Crystal; System; Theory; Remark; Solution energy (taking up β-Ga2O3 and giving off monoclinic ZrO2) [eV per Ga]; Change on doping in the vacuum-level step (face near the dopants minus far face) [eV]
free-standing ZrO2 slab (parent phase: monoclinic P21/c, orientation: (001), cation layers: 6); 2×1 cell, bare, doped with 2 Ga for Zr and 1 O vacancy per 54 Å² cell, dopants in the second cation layer; r2SCAN on r2SCAN+rVV10 geometries; "not checked against measurements; the doped film is only metastable"; 0.623; 0.34